Computed values

According to GGA-PBEsol, a Pd atom occupying an Au lattice site in AuAgHg2 in #25 (under -1.5% of biaxial strain in the (001) plane (on the ordered crystal's own axes), 12.5% Pd) has a lattice constant a of 3.012 Å, a lattice constant b of 4.671 Å, a lattice constant c of 5.272 Å, a mean distance from the doped site to its 12 nearest neighbours of 2.939 Å and a change in volume per atom of -0.799 %.
According to GGA-PBE, In6P5As in #1 has a lattice constant a of 4.239 Å, a lattice constant b of 7.346 Å and a lattice constant c of 11.21 Å.
According to PBE+D3(BJ), a two-dimensional crystal of ZrSn2PtSe8 in #10 (1 layer) has an ionization energy of 5.68 eV.
According to GGA-PBE, the (100) surface of W2Mo3 in C2/m (12.8 Å film) has a work function of 4.18 eV.
At the AM05 level, TiVMnFe in #99 (remark: doubtful: it includes the strain energy of another functional's geometry) shows a formation energy of -0.35 eV per atom.
According to MACE-MPA-0 (machine-learned potential), GeSiO4 in #18 has a volume of 8.7 Å³ per atom.
According to LDA, a TiWCN(11-20) slab in #156 (4.3 Å film) has a density of states within about 0.2 eV of the Fermi level of 0.647 states/eV per atom.
According to WC, a Sb atom occupying a Sn lattice site in Cd2Sn2GeO8 in #2 (1 in 4) (remark: doubtful: it includes the strain energy of another functional's geometry) has a substitution energy of 1.44 eV.
At the GGA-PBE level, a L10 NiCu(110) slab in #123 (7.0 Å film) shows a work function of 4.62 eV.
At the r²SCAN+D3(BJ)+SOC level, the (010) surface of In3Sn in Cm (5.5 Å film) (remark: doubtful: it includes the strain energy of another functional's geometry) shows a surface energy of 0.48 J/m².
At the PBE+D3 level, the (110) surface of ZnCl2 in I-42d (9.7 Å film) shows a calculated band gap of 3.80 eV.
According to GGA-PBEsol, the (110) surface of zinc-blende InP in F-43m (4.2 Å film) has an electron affinity of 3.65 eV. Measurements on the (110) surface of InP (F-43m) find an electron affinity of 4.38 eV (single crystal, (110) face, photoelectric threshold minus gap).
At the SevenNet-l3i5 (machine-learned potential) level, Pa3Sb4 in #220 shows a shear modulus (Hill average) of 28.33 GPa, a Young's modulus (Hill average) of 75.69 GPa, an elastic constant C11 of 127.5 GPa, an elastic constant C12 of 51.60 GPa, an elastic constant C44 of 23.27 GPa and a Poisson's ratio (Hill average) of 0.336.
According to HSE06, the (001) surface of anhydrite (CaSO4) in Cmcm (14.0 Å film) has an ionization energy of 8.36 eV.
According to GGA-PBEsol, an elemental silver(001) slab in #225 (16.0 Å film) (remark: doubtful: it includes the strain energy of another functional's geometry) has a surface energy of 1.10 J/m². Measurements on Ag (Fm-3m) find a mean surface energy of 1.14 J/m².
At the LDA level, a (111) film of RuGe2 (about 14 Å thick, with Si for the outermost Ge) shows a work function of 5.00 eV.